Computed values

compound & symmetry & functional & energy relative to the rock-salt phase [meV/atom] \\
\hline
hexagonal ClLi & P63mc, No. 186 & rev-vdW-DF2 & 25.41 \\